Calculated properties

[r2SCAN] TiBiFe2O6 (R3) (remark: not the ground state): net moment = 0.90 μB/atom
[PBEsol] L12 AlFe₃: net moment = 1.68 μB/atom; vs experimental value: AlFe3 (Fm-3m): saturation moment per atom = 1.3 μB
[PBE] manganese disulfide (Pa-3), (001)-oriented surface, thickness t = 10.9 Å: net moment = 0.64 μB/atom
[PBE] Ti₃Co₃Si₂Ge (P-6): net moment = 0.05 μB/atom
[WC] Ni3FePd5Co3 (P31m): net moment = 1.01 μB/atom
[optB88-vdW] Mn₂Fe₃ (Fmmm): net moment = 1.59 μB/atom
[PBE] HfCoSi, slab cut parallel to the (110) plane, thickness ≈ 8 Å, indices referred to the ordered cell, Ni substituted for the outermost Co: net moment = 0.00 μB/atom
[AM05] Ni₃Fe, slab cut parallel to the (111) plane, thickness ~8 Å, Pt replacing the outermost Ni atoms: net moment = 1.07 μB/atom